Computed values

HSE06 gives the Cl_{C}–Sc_{Si} center in 4H-carborundum (4H polytype, charge -1, spin 1/2, on the hexagonal site of C and the quasi-cubic site of Si, about C1 symmetry, nucleus: Si with 4 C at 1.88 to 1.89 Å and 1 Si at 2.63 Å, 2.63 Å from the atom with the most spin) (remark: rough, as it's sensitive to the k-mesh; the isotropic part lacks core polarization) an isotropic part of the ²⁹Si hyperfine tensor of -42.1 MHz and an anisotropic part b of the silicon-29 hyperfine interaction (where A∥ = a + 2b) of -1.50 MHz.

DD-PBE0 on HSE06 geometries gives the Sn_{Si}–Te_{Si} center in Si (elemental silicon) (charge +1, spin 1/2, about C3v symmetry, nucleus: Si with 4 Si at 2.35 to 2.36 Å, 5.76 Å from the atom with the most spin, mean of 6 alike) (remark: probably depends on the cell's size; the isotropic part lacks core polarization) an isotropic part of the ²⁹Si hyperfine tensor of -19.0 MHz and an anisotropic part b of the silicon-29 hyperfine interaction (where A∥ = a + 2b) of -0.34 MHz.